Computed values

- tetragonal copper nitroprusside (FeCuC5N6O), (001) plane strained biaxially by +2.4%, remaining dimensions unchanged: WC magnetic moment per atom 0.1 μ_B/atom
- ZrNbTa2Ge2 (No. 99): r2SCAN meta-GGA formation energy -0.5 eV per atom
- RbKAlF5 (No. 47): AM05 (remark: doubtful: it includes the strain energy of another functional's geometry) formation energy -3.2 eV per atom
- BaTaO3 (No. 221): r2SCAN meta-GGA mean atomic volume 14 Å³ per atom